Computed values

Crystal	Case	Method	Remark	Result
GaN (wurtzite), Zn content 16.7% and Ti content 16.7% of cation sites	(0001)-oriented film at 0% biaxial strain, single Ga32Zn8Ti8N48 special quasirandom structure, monodomain	r2SCAN+rVV10	not checked against measurements	piezoelectric tensor element e33 0.97 C/m2; piezoelectric tensor element e31 -0.42 C/m2; piezoelectric tensor element e15 -0.23 C/m2; e31,eff of a substrate-clamped thin film -0.76 C/m2
polar orthorhombic (space group No. 29) ZrO2 co-substituted with Al (6.25% of cation sites) and Y (6.25% of cation sites) plus compensating O-site vacancies (3.12% of O sites)	zero external stress, one Zr28Al2Y2O62 SQS supercell, one domain, index 1 for the long axis and 3 for the polar axis, pointing along P relative to fluorite	PBEsol	not checked against measurements; a more distorted form of the stress-free polar phase is lower	piezoelectric tensor element e33 -1.89 C/m2; piezoelectric tensor element e31 -1.54 C/m2; piezoelectric tensor element e32 -1.57 C/m2; piezoelectric tensor element e15 -0.21 C/m2; piezoelectric tensor element e24 0.80 C/m2
GaN (wurtzite), Zn content 8.33% and Hf content 8.33% of cation sites	(0001)-oriented film at -2% biaxial strain, single Ga40Zn4Hf4N48 special quasirandom structure, monodomain	PBEsol	not checked against measurements	piezoelectric tensor element e33 0.75 C/m2; piezoelectric tensor element e31 -0.65 C/m2; piezoelectric tensor element e15 -0.39 C/m2; e31,eff of a substrate-clamped thin film -0.88 C/m2
lutetium-doped wurtzite AlN (8.33% of cation sites)	(0001)-oriented film at +1% biaxial strain, single Al44Lu4N48 special quasirandom structure, monodomain	r2SCAN	not checked against measurements	piezoelectric tensor element e33 1.87 C/m2; piezoelectric tensor element e31 -0.58 C/m2; piezoelectric tensor element e15 -0.22 C/m2; e31,eff of a substrate-clamped thin film -1.26 C/m2
Hf0.5Zr0.5O2 (polar orthorhombic Pca2₁) doped with Sm on 6.25% of the cation sublattice and charge-balanced by vacancies on 1.56% of O sites	zero external stress, one Hf15Zr15Sm2O63 SQS supercell, one domain, index 1 for the long axis and 3 for the polar axis, pointing along P relative to fluorite	PBEsol	not checked against measurements	piezoelectric tensor element e33 -1.46 C/m2; piezoelectric tensor element e31 -1.34 C/m2; piezoelectric tensor element e32 -1.58 C/m2; piezoelectric tensor element e15 -0.21 C/m2; piezoelectric tensor element e24 0.69 C/m2
wurtzite AlN with Zr on 6.25% of the cation sites and compensating vacancies on 2.08% of the cation sites	(0001) film at -2% biaxial strain, one quasi-random Al44Zr3N48 cell, single domain	PBEsol	not checked against measurements	piezoelectric tensor element e33 2.17 C/m2; piezoelectric tensor element e31 -0.81 C/m2; piezoelectric tensor element e15 -0.46 C/m2; e31,eff of a substrate-clamped thin film -1.59 C/m2
lanthanum-doped wurtzite Al0.75Sc0.25N (16.7% of cation sites)	(0001)-oriented film at 0% biaxial strain, single Al28Sc12La8N48 special quasirandom structure, monodomain	r2SCAN+rVV10	not checked against measurements	piezoelectric tensor element e33 1.99 C/m2; piezoelectric tensor element e31 -0.68 C/m2; piezoelectric tensor element e15 -0.56 C/m2; e31,eff of a substrate-clamped thin film -1.74 C/m2
polar orthorhombic (Pca21) ZrO2 with La on 3.12% of the cation sites and Nb on 3.12% of the cation sites	stress-free, one quasi-random Zr30LaNbO64 cell, single domain, axis 1 the long one and 3 along the polarization as counted from fluorite	LDA	not checked against measurements	piezoelectric tensor element e33 -1.94 C/m2; piezoelectric tensor element e31 -1.41 C/m2; piezoelectric tensor element e32 -1.73 C/m2; piezoelectric tensor element e15 -0.19 C/m2; piezoelectric tensor element e24 0.82 C/m2
cation-codoped polar orthorhombic HfO2 containing Y (12.5% of cation sites) and Ta (12.5% of cation sites)	zero external stress, one Hf24Y4Ta4O64 SQS supercell, one domain, index 1 for the long axis and 3 for the polar axis, pointing along P relative to fluorite	r2SCAN+rVV10	not checked against measurements	piezoelectric tensor element e33 -1.56 C/m2; piezoelectric tensor element e31 -1.80 C/m2; piezoelectric tensor element e32 -1.51 C/m2; piezoelectric tensor element e15 -0.26 C/m2; piezoelectric tensor element e24 0.70 C/m2
cation-codoped polar orthorhombic Hf0.5Zr0.5O2 containing Ca (6.25% of cation sites) and Nb (12.5% of cation sites)	zero external stress, one Hf13Zr13Nb4Ca2O64 SQS supercell, one domain, index 1 for the long axis and 3 for the polar axis, pointing along P relative to fluorite	PBEsol	not checked against measurements	piezoelectric tensor element e33 -1.58 C/m2; piezoelectric tensor element e31 -1.85 C/m2; piezoelectric tensor element e32 -1.72 C/m2; piezoelectric tensor element e15 -0.19 C/m2; piezoelectric tensor element e24 0.88 C/m2
lutetium-doped wurtzite Al0.67Sc0.33N (4.17% of cation sites)	single-domain, fully relaxed Al30Sc16Lu2N48 supercell, one special quasi-random structure	HSE06	not checked against measurements	piezoelectric tensor element e33 2.64 C/m2; piezoelectric tensor element e31 -0.74 C/m2; piezoelectric tensor element e15 -0.22 C/m2; e31,eff of a substrate-clamped thin film -2.57 C/m2
lanthanum-doped wurtzite GaN (16.7% of cation sites)	(0001)-oriented film at +3% biaxial strain, single Ga40La8N48 special quasirandom structure, monodomain	r2SCAN+rVV10	not checked against measurements	piezoelectric tensor element e33 1.27 C/m2; piezoelectric tensor element e31 -0.28 C/m2; piezoelectric tensor element e15 -0.28 C/m2; e31,eff of a substrate-clamped thin film -0.72 C/m2
wurtzite-type AlN doped with zinc on 4.17% of the cation sites and oxygen on 4.17% of the anion sites	single-domain, fully relaxed Al46Zn2N46O2 supercell, one special quasi-random structure	HSE06	not checked against measurements	piezoelectric tensor element e33 1.51 C/m2; piezoelectric tensor element e31 -0.57 C/m2; piezoelectric tensor element e15 -0.32 C/m2; e31,eff of a substrate-clamped thin film -1.01 C/m2
AlN (wurtzite), Ga content 16.7% and Y content 16.7% of cation sites	single-domain, fully relaxed Al32Ga8Y8N48 supercell, one special quasi-random structure	HSE06	not checked against measurements	piezoelectric tensor element e33 1.70 C/m2; piezoelectric tensor element e31 -0.64 C/m2; piezoelectric tensor element e15 -0.38 C/m2; e31,eff of a substrate-clamped thin film -1.32 C/m2
AlN (wurtzite), Zn content 8.33% and Ti content 8.33% of cation sites	(0001)-oriented film at +3% biaxial strain, single Al40Zn4Ti4N48 special quasirandom structure, monodomain	LDA	not checked against measurements	piezoelectric tensor element e33 2.83 C/m2; piezoelectric tensor element e31 -0.50 C/m2; piezoelectric tensor element e15 -0.13 C/m2; e31,eff of a substrate-clamped thin film -2.01 C/m2
wurtzite AlN with B on 2.08% of the cation sites	stress-free, one quasi-random Al47BN48 cell, single domain	PBEsol	not checked against measurements	piezoelectric tensor element e33 1.57 C/m2; piezoelectric tensor element e31 -0.63 C/m2; piezoelectric tensor element e15 -0.33 C/m2; e31,eff of a substrate-clamped thin film -1.10 C/m2
polar orthorhombic (Pca21) HfO2 with Lu on 6.25% of the cation sites and Nb on 6.25% of the cation sites	stress-free, one quasi-random Hf28Lu2Nb2O64 cell, single domain, axis 1 the long one and 3 along the polarization as counted from fluorite	LDA	not checked against measurements	piezoelectric tensor element e33 -1.46 C/m2; piezoelectric tensor element e31 -1.34 C/m2; piezoelectric tensor element e32 -1.38 C/m2; piezoelectric tensor element e15 -0.17 C/m2; piezoelectric tensor element e24 0.74 C/m2
Zn-doped wurtzite AlN with 12.5% cation substitution and compensating N vacancies on 4.17% of N sites	single-domain, fully relaxed Al42Zn6N46 supercell, one special quasi-random structure	LDA	not checked against measurements	piezoelectric tensor element e33 1.57 C/m2; piezoelectric tensor element e31 -0.60 C/m2; piezoelectric tensor element e15 -0.36 C/m2; e31,eff of a substrate-clamped thin film -1.11 C/m2
beryllium-doped wurtzite ZnO (25% of cation sites)	(0001)-oriented film at +2% biaxial strain, single Zn36Be12O48 special quasirandom structure, monodomain	r2SCAN+rVV10	not checked against measurements	piezoelectric tensor element e33 1.54 C/m2; piezoelectric tensor element e31 -0.43 C/m2; piezoelectric tensor element e15 -0.33 C/m2; e31,eff of a substrate-clamped thin film -1.21 C/m2
cation-codoped polar orthorhombic ZrO2 containing Mg (3.12% of cation sites) and Ta (6.25% of cation sites)	zero external stress, one Zr29Ta2MgO64 SQS supercell, one domain, index 1 for the long axis and 3 for the polar axis, pointing along P relative to fluorite	PBEsol	not checked against measurements	piezoelectric tensor element e33 -1.57 C/m2; piezoelectric tensor element e31 -1.73 C/m2; piezoelectric tensor element e32 -1.79 C/m2; piezoelectric tensor element e15 -0.28 C/m2; piezoelectric tensor element e24 0.78 C/m2
yttrium-doped wurtzite GaN (16.7% of cation sites)	(0001)-oriented film at -1% biaxial strain, single Ga40Y8N48 special quasirandom structure, monodomain	PBEsol	not checked against measurements	piezoelectric tensor element e33 1.11 C/m2; piezoelectric tensor element e31 -0.63 C/m2; piezoelectric tensor element e15 -0.41 C/m2; e31,eff of a substrate-clamped thin film -1.07 C/m2
Pca2₁ ZrO2 with an uncompensated oxygen-vacancy concentration of 1.56% of the O sublattice	single-domain (001)-oriented film, -2% biaxial strain, Zr32O63 supercell, axis 1 along the long axis, axis 3 along the polarization referenced to fluorite	r2SCAN+rVV10	not checked against measurements	piezoelectric tensor element e33 -1.22 C/m2; piezoelectric tensor element e31 -0.88 C/m2; piezoelectric tensor element e32 -1.98 C/m2; piezoelectric tensor element e15 -0.06 C/m2; piezoelectric tensor element e24 0.84 C/m2
polar orthorhombic (Pca21) ZrO2 with La on 6.25% of the cation sites and Nb on 6.25% of the cation sites	(001) film at 0% biaxial strain, one quasi-random Zr28La2Nb2O64 cell, single domain, axis 1 the long one and 3 along the polarization as counted from fluorite	r2SCAN+rVV10	not checked against measurements	piezoelectric tensor element e33 -1.98 C/m2; piezoelectric tensor element e31 -2.13 C/m2; piezoelectric tensor element e32 -1.97 C/m2; piezoelectric tensor element e15 -0.30 C/m2; piezoelectric tensor element e24 0.81 C/m2
polar o-HfO2 with 12.5% of the cations replaced by Ce	(001) film, +2% biaxial strain, Hf28Ce4O64 SQS cell, single domain, axis 1 = long axis, axis 3 ∥ P (fluorite reference)	r2SCAN	not checked against measurements	piezoelectric tensor element e33 -2.38 C/m2; piezoelectric tensor element e31 -3.78 C/m2; piezoelectric tensor element e32 -2.02 C/m2; piezoelectric tensor element e15 -0.66 C/m2; piezoelectric tensor element e24 0.34 C/m2
wurtzite-type Al0.75Sc0.25N doped with beryllium on 2.08% of the cation sites and oxygen on 2.08% of the anion sites	single-domain, fully relaxed Al35Sc12BeN47O supercell, one special quasi-random structure	r2SCAN+rVV10	not checked against measurements	piezoelectric tensor element e33 2.27 C/m2; piezoelectric tensor element e31 -0.70 C/m2; piezoelectric tensor element e15 -0.25 C/m2; e31,eff of a substrate-clamped thin film -1.89 C/m2
yttrium-doped wurtzite Al0.67Sc0.33N (16.7% of cation sites)	(0001)-oriented film at +3% biaxial strain, single Al24Sc16Y8N48 special quasirandom structure, monodomain	r2SCAN+rVV10	not checked against measurements	piezoelectric tensor element e33 3.95 C/m2; piezoelectric tensor element e31 -0.74 C/m2; piezoelectric tensor element e15 -0.07 C/m2; e31,eff of a substrate-clamped thin film -4.32 C/m2
wurtzite AlN with Sc on 33.3% of the cation sites, with the dopants confined to every second basal plane	stress-free, Al32Sc16N48 cell, single domain	r2SCAN+rVV10	-	piezoelectric tensor element e33 1.95 C/m2; piezoelectric tensor element e31 -0.62 C/m2; piezoelectric tensor element e15 -0.30 C/m2; e31,eff of a substrate-clamped thin film -1.70 C/m2
ZrO2:(Al,F) in the polar Pca2₁ phase, 3.12% cation-site Al and 1.56% anion-site F	zero external stress, one Zr31AlO63F SQS supercell, one domain, index 1 for the long axis and 3 for the polar axis, pointing along P relative to fluorite	HSE06	not checked against measurements	piezoelectric tensor element e33 -1.41 C/m2; piezoelectric tensor element e31 -2.24 C/m2; piezoelectric tensor element e32 -1.83 C/m2; piezoelectric tensor element e15 -0.41 C/m2; piezoelectric tensor element e24 0.61 C/m2
polar orthorhombic (Pca21) HfO2 with Ca on 6.25% of the cation sites and compensating vacancies on 3.12% of the O sites	(001) film at 0% biaxial strain, one quasi-random Hf30Ca2O62 cell, single domain, axis 1 the long one and 3 along the polarization as counted from fluorite	LDA	not checked against measurements	piezoelectric tensor element e33 -1.24 C/m2; piezoelectric tensor element e31 -0.81 C/m2; piezoelectric tensor element e32 -1.33 C/m2; piezoelectric tensor element e15 -0.10 C/m2; piezoelectric tensor element e24 0.60 C/m2
Hf0.5Zr0.5O2 in the polar orthorhombic Pca2_1 phase	(001) film, -2% biaxial strain, Hf16Zr16O64 SQS cell, single domain, axis 1 = long axis, axis 3 ∥ P (fluorite reference)	r2SCAN+rVV10	not checked against measurements	piezoelectric tensor element e33 -0.90 C/m2; piezoelectric tensor element e31 -0.90 C/m2; piezoelectric tensor element e32 -1.71 C/m2; piezoelectric tensor element e15 -0.05 C/m2; piezoelectric tensor element e24 0.81 C/m2
polar o-ZrO2 with 12.5% of the cations replaced by Ce	(001) film, -2% biaxial strain, Zr28Ce4O64 SQS cell, single domain, axis 1 = long axis, axis 3 ∥ P (fluorite reference)	r2SCAN	not checked against measurements	piezoelectric tensor element e33 -0.81 C/m2; piezoelectric tensor element e31 -0.70 C/m2; piezoelectric tensor element e32 -1.77 C/m2; piezoelectric tensor element e15 0.01 C/m2; piezoelectric tensor element e24 0.85 C/m2
Hf0.5Zr0.5O2 (polar orthorhombic Pca2₁) doped with Gd on 6.25% of the cation sublattice and charge-balanced by vacancies on 1.56% of O sites	(111) film, -2% biaxial strain, Hf15Zr15Gd2O63 SQS cell, single domain, axis 1 = long axis, axis 3 ∥ P (fluorite reference)	r2SCAN+rVV10	not checked against measurements	piezoelectric tensor element e33 -1.92 C/m2; piezoelectric tensor element e31 -0.94 C/m2; piezoelectric tensor element e32 -1.73 C/m2; piezoelectric tensor element e15 -0.11 C/m2; piezoelectric tensor element e24 0.73 C/m2